Computed values

1. amorphous TiO2 surface bearing 4.1 OH groups per nm², TiCl4 adsorbed on a full inhibitor layer of bis(dimethylamino)dimethylsilane (bound by SiMe2(NMe2)2 + H* → SiC4H12N* + C2H7N; 2.0 per nm²), less one molecule per cell,, surface cell area 1.46 nm²: HSE06-D3(BJ)//r2SCAN+rVV10 (remark: not checked against measurements; one patch of a glass that a learned potential made) molecular ΔE_ads (negative for binding) -1.25 eV
2. bromellite (BeO), Ru interstitial defect: DD-RSH-CAM (remark: a lower state may be missing; a further charge may be stable; this method missed its lab check) lowest thermodynamically stable charge state -4 e
3. α-Ga2O3 (R-3c), In dopant on a Ga site, charge state 0, defect concentration 1×10²⁰ cm⁻³, orientational average: PBEsol (partly with r2SCAN force constants) + T-matrix and Boltzmann transport (remark: the same calculation in r2SCAN missed its lab check) thermal conductivity (lattice part, 200 K) 24.1 W m⁻¹ K⁻¹, thermal conductivity (lattice part, 400 K) 10.5 W m⁻¹ K⁻¹, thermal conductivity (lattice part, 600 K) 6.90 W m⁻¹ K⁻¹
4. wurtzite ZnO (P63mc), interstitial O, charge 0, C1 but nearly Cs symmetry, local vibrational mode: the highest of 4, mainly a stretch of O-O: RPBE at r2SCAN's lattice (remark: its lab check passed, but had no case like this) harmonic frequency 910 cm^-1
5. unsupported (210) nanosheet comprising 3 cationic layers of antipolar Pbca-ZrO2, 10.1 x 5.3 x 5.1 Å reference cell for hkl, uncovered surfaces: r2SCAN+rVV10 (remark: not checked against measurements; it may have no barrier to the lower form; only metastable) average bond distance in metal layer 1 counting from the face with the higher vacuum energy 2.040 Å, average bond distance in metal layer 2 counting from the face with the higher vacuum energy 2.129 Å, average bond distance in metal layer 3 counting from the face with the higher vacuum energy 2.071 Å
6. elementary step Ta(CH3)Cl4* + * → TaCl4* + CH3* on Al-terminated Al3Ta(110): optB88-vdW//rev-vdW-DF2 (remark: this method puts whole depositions too far uphill; the program warned about an electronic state) ΔE_rxn (species adsorbed separately) -0.82 eV
7. hexagonal La2O3 (P-3m1), Zr on La's site, net spin 1 μB at charge 0 and 0 μB at charge -1: HSE06 ΔQ (0/-1) 2.59 amu^½ Å, maximum atomic displacement between charge states 0 and -1 0.10 Å
8. restructured a-Si3N4 with NH2 and NH groups after substituting Cl for 0.9 NH2 groups per nm², 1.16 nm² supercell: r2SCAN+rVV10 (remark: from a provisional projection; one patch of a glass that a learned potential made) arithmetic mean of the Cl-Si ICOHP over added Cl atoms bonded to 1 Si -6.71 eV, mean ICOBI per Cl–Si bond, added Cl with 1 Si neighbors 0.76
9. bixbyite In2O3 (Ia-3), Al interstitial defect, q = +3, without phonon-carrier scattering: HSE06 (partly with r2SCAN force constants) + T-matrix and Boltzmann transport (remark: the same calculation in r2SCAN missed its lab check on dopants that give free carriers; the defect's scattering is probably a little low) 300 K lattice thermal conductivity at a defect density of 1E17 cm-3 12.7 W m⁻¹ K⁻¹, 300 K lattice thermal conductivity at a defect density of 1E18 cm-3 12.7 W m⁻¹ K⁻¹, lattice heat conductivity for 1 × 10¹⁹ defects per cubic centimeter at 300 K 11.9 W m⁻¹ K⁻¹, lattice thermal conductivity κ_L (300 K, 1e20 defects/cm³) 8.43 W m⁻¹ K⁻¹
10. amorphous indium gallium zinc oxide with an atomic ratio of In:Ga:Zn = 5:1:6, In atom (bonded to 6 O; 3.72 Å from the defect) at an O vacancy (charge 0; the missing O was bonded to 1 In, 1 Ga and 1 Zn; nearest metals Ga at 1.5 Å, Zn at 1.7 Å, In at 2.4 Å, Zn at 3.2 Å and In at 3.7 Å): HSE06 on r2SCAN geometries (remark: such values missed their lab check, which had only other elements; a learned potential made the glass; the sign means little, as η is near 1) ¹¹⁵In nuclear quadrupole coupling constant (C_Q) 214 MHz
11. gas-phase reaction Hf(CH3)2Cp2 + Si(OH)(CH3)(OSiH3)2 → Hf(OSi(CH3)(OSiH3)2)(CH3)Cp2 + CH4, second reactant: a molecular model of a silanol beside a methyl; surface modeled: a low-k organosilicate: transition-state theory with Eckart tunneling on PBE0-D3(BJ)//ωB97X-D3(BJ) (remark: not checked against measurements; overstated, as the saddle lies below the reactants) log₁₀[k_∞(100 °C)/(cm³ molec⁻¹ s⁻¹)] -18.5, log₁₀[k_∞(200 °C)/(cm³ molec⁻¹ s⁻¹)] -18.5, log₁₀[k_∞(300 °C)/(cm³ molec⁻¹ s⁻¹)] -18.5, log₁₀[k_∞(400 °C)/(cm³ molec⁻¹ s⁻¹)] -18.4
12. NO⁺ + CF3 + 2e⁻ fragmentation channel of gas-phase CF3NO under electron impact, parent molecule: trifluoronitrosomethane: ωB97M-V//ωB97X-D3(BJ) thermodynamic energy threshold E_thr at 0 K 11.09 eV
13. α-quartz SiO2(0001) surface at a geminal hydroxyl coverage of 9.7 nm⁻², C atom (in C3H10N, which has no bond to the surface; bonded to 3 H and N) of reacted HNEtMe (turned into C3H10N (with H from the slab, with no bond to the surface)), coverage = 0.70/nm2: HSE06 ΔSCF on r2SCAN+rVV10 geometries (remark: its lab check passed, but had no case like this; other products may be lower) C 1s BE (vs. E_vac of the adsorbate-free surface, one-point calibration to experiment) 292.42 eV
14. HfSiO4 in non-crystalline form, reaction Si-O + H2O → Si-OH + H-O of one molecule with one Si-O bond, single typical site: bond length 1.62 Å, Si under attack with 4 O neighbors, departing O with 2 Si neighbors and a bond angle of 133°: transition-state theory on r2SCAN+rVV10 (remark: not checked against measurements; a learned potential made the glass; the search is unsure in glasses with a metal; no tunnelling or back reaction) log₁₀ k (k in s⁻¹, from the reactant complex, 400 °C) -1.2, log10 of the number of reactions per bond per second at 400 °C when equilibrated with the gas at 1 bar -5.4, log₁₀ k (k in s⁻¹, from the reactant complex, 900 °C) 4.2, log10 of the number of reactions per bond per second at 900 °C when equilibrated with the gas at 1 bar -1.0
15. amorphous phase of InGaZnO4 (270 K/ps quench), Ga atom (bonded to 4 O; 3.80 Å from the defect) at an O vacancy holding two H (charge +2; as one H on metal and a hydroxyl; the missing O was bonded to 2 In and 2 Ga; nearest metals Ga at 1.8 Å, In at 2.0 Å, Ga at 2.4 Å, In at 2.6 Å and In at 3.7 Å): LAK on r2SCAN geometries (remark: such values missed their lab check; a learned potential made the glass) ⁷¹Ga quadrupolar coupling constant C_Q -14.7 MHz
16. F-terminated Si(100)-(2×1), one F per dimer atom, etch step F(g) → F (on its neighbour Si), with the surface's Si-Si parted (the first reaction of F• near the Ge-Si back bond of (*Si)2GeF2; once the site has reacted with 1 F2; Ge in place of the reacting Si atom), 1.18 nm² supercell: HSE06-D3(BJ)//r2SCAN+rVV10 with a ωB97M-V cluster correction (remark: not checked against measurements) energy of reaction, separated reactants to product -3.06 eV
17. otherwise H-passivated Ge(001)-2×1 surface, reaction Si3H8(g) → Si2H5* + SiH3* (dissociative adsorption) at the two atoms of one dimer (bare Ge and bare Ge), 2.56 nm² supercell: r2SCAN+rVV10 (remark: not checked against measurements; one fragment hasn't reached its own site; other bonds change too) product energy referenced to the separated reactants -0.46 eV
18. BN (F-43m), Ta on B's site, neutral, 2 unpaired electrons: r2SCAN + T-matrix and Boltzmann transport (remark: this method missed its lab check; leaves out scattering by the defect's spin or reorientation) 300 K lattice thermal conductivity at a defect density of 1E17 cm-3 802 W m⁻¹ K⁻¹, 300 K lattice thermal conductivity at a defect density of 1E18 cm-3 758 W m⁻¹ K⁻¹, lattice heat conductivity for 1 × 10¹⁹ defects per cubic centimeter at 300 K 605 W m⁻¹ K⁻¹, lattice thermal conductivity κ_L (300 K, 1e20 defects/cm³) 264 W m⁻¹ K⁻¹, 300 K lattice thermal conductivity at a defect density of 1E21 cm-3 52.2 W m⁻¹ K⁻¹
19. tetragonal SrAg2Si2 (I4/mmm), monocrystalline with (101) top facet, current flow along [010], zero surface specularity: r2SCAN + a Boltzmann size-effect model (remark: not checked against measurements; its bulk resistivity comes from a calculation that missed its lab check) resistivity of a 5 nm wide square wire at 295 K 48.2 μΩ-cm, resistivity of a 10 nm wide square wire at 295 K 29.8 μΩ-cm, resistivity of a 20 nm wide square wire at 295 K 20.5 μΩ-cm
20. substitutional N on the O site in amorphous Ga-Zn-O (Ga:Zn = 1:1), first shell of the O site before the defect is introduced: Ga at 1.89 Å, Zn at 1.94, 1.97 and 2.05 Å: r²SCAN (remark: a learned potential made the glass; not checked against measurements, and a related check on crystals missed; a single hole may be bound too weakly; one site in one model) (0/+1) CTL below the CBM 1.40 eV, (-1/0) CTL below the CBM 1.17 eV, (0/+1) CTL above the VBM 0.30 eV, (-1/0) CTL above the VBM 0.53 eV
21. tetragonal Mg2Rh (I4/mmm): LAK (remark: not checked against measurements) A_FS (sum of spin-up and spin-down) 23.1 Å⁻², average carrier speed at the Fermi level 8.44 ×10⁵ m/s, density of states at the Fermi level 0.295 states/(eV atom)
22. the gas-phase reaction Ir(guan)3 → Ir(guan)2 + guan, guan: N,N'-diisopropyl-2-dimethylamidoguanidinato: a collision-limit estimate on ωB97M(2)//PBE0-D3(BJ) (remark: not checked against measurements) upper limit of log10 k∞ (k∞ in s⁻¹) at 200 °C -9.5, upper limit of log10 k∞ (k∞ in s⁻¹) at 300 °C -3.8, upper limit of log10 k∞ (k∞ in s⁻¹) at 400 °C 0.3
23. an isolated pair of neutral Mg and Lu atoms, lowest electronic state found, relative to the separate atoms: scalar-relativistic Hartree-Fock (remark: not checked against measurements) interaction energy at a separation of 0.6 Å 675.6 eV, interaction energy at a separation of 0.7 Å 391.4 eV, interaction energy at a separation of 0.8 Å 242.0 eV, interaction energy at a separation of 0.9 Å 158.7 eV, interaction energy at a separation of 1 Å 107.6 eV, interaction energy at a separation of 1.1 Å 73.93 eV
24. amorphous indium gallium zinc oxide with an atomic ratio of In:Ga:Zn = 3:1:1, O atom (bonded to 2 In and 2 Zn; 3.47 Å from the defect) at an O vacancy holding one H (charge +1; as H on metal; the missing O was bonded to 2 In and 1 Zn; nearest metals In at 1.9 Å, In at 2.2 Å, Zn at 3.0 Å, Ga at 3.2 Å and In at 3.7 Å): r²SCAN (remark: not checked against measurements; a learned potential made the glass; includes a lasting rearrangement of the glass; without the cell's charged background, about 0.2 eV higher per unit of positive charge; with the core hole its sign may differ) initial-state O 1s binding energy relative to the average for oxygen in the defect-free film 0.10 eV, initial-state O 1s core-level binding energy shift relative to the same atom in the defect-free structure 0.08 eV